First-principles data

At the r2SCAN+rVV10 level, triclinic CaAsSe3 (P1) shows a ∂E_g/∂p of -110 meV/GPa, a calculated V(dE_g/dV) of 2.60 eV, a calculated logarithmic volume derivative of the minimum direct bandgap of 2.08 eV and a B of 23.6 GPa.